Simulation summary

Crystal; Symmetry; Case; observed; Method; Remark; Result
NaCl-type AsY(001); -; 8.7 Å thick; -; PBE; -; work function 3.7 eV
MoFe2B4; Immm; neutral B vacancy (9-fold site), 35-atom cell; -; PBEsol; -; "average DOS within approximately ±0.4 eV of the Fermi level 0.564 states/eV per atom; spin polarization ratio near the Fermi energy -49.31 %; total spin moment per cell 9.479 μ_B; maximum local spin moment 1.787 μ_B"
PdMg₃ intermetallic; Pm3̄m, no. 221; -; -; PBEsol; -; "cell length a 4.158 Å; density ρ 4.143 g/cm^3; average nearest-neighbor distance ⟨d_NN⟩ 2.940 Å; shortest nearest-neighbor distance 2.940 Å"
GeSi3C3Sn; P3m1; -; -; PBE; -; average DOS within approximately ±0.4 eV of the Fermi level 0.116 states/eV per atom
SnPt2Se6; C2/m; sheet, 2 layers; -; LDA; -; CBM depth below vacuum 5.0 eV
MgZrSb₂ (magnesium zirconium antimonide); R3̄m, no. 166; S_Sb, 1-in-14 replacement; -; PET-OMAD-S (machine-learned potential); -; substitutional energy -1.8 eV
MgZn2O3; P63mc; neutral Zn-on-Mg antisite, 48-atom cell, from the pure elements; -; PBEsol; -; defect formation energy 2.4 eV
BiSSbTe₂; -; free-standing 2D crystal; -; SCAN; -; CBM depth below vacuum 4.4 eV
LuAl₃ intermetallic; P6₃/mmc, no. 194; -; -; MACE-MPA-0 (machine-learned potential); -; compression modulus 75 GPa
GaAlSb₂ (gallium aluminum antimonide); R3m, no. 160; Al_Ga×, 28-atom supercell, elemental reference states; -; AM05; doubtful: it includes the strain energy of another functional's geometry; defect formation energy 0.1 eV
MnZn intermetallic; Pm3̄m, no. 221; (110) face, 4.2 Å thick; -; PBEsol; -; surface energy σ 1.9 J m⁻²
rocksalt PbS(110); -; 8.3 Å thick; bulk PbS (Fm-3m): band gap 0.42 eV (300 K); HSE06; -; theoretical E_gap 2.0 eV
GePt₄Si; C2/m, no. 12; -; -; PBEsol; -; average DOS within approximately ±0.4 eV of the Fermi level 0.262 states/eV per atom
FeCo₂ intermetallic; -; slab model of the (0001) surface, approximately 12 Å thick, {111} in cubic notation, with platinum replacing the outermost cobalt; -; PBE; doubtful; net spin moment 1.5 μB/atom
Mo2SSe2Te; P3m1; Sb substituting for Se (site 1 of 2), 1 in 8; -; PBE+D3(BJ); -; theoretical ε(lowest unoccupied) − ε(highest occupied) 0.000 eV
GaIn₃SSe₃; P3m1, no. 156; V_Ga×, 32-atom supercell; -; r2SCAN+D4; -; maximum local spin moment 0.085 μ_B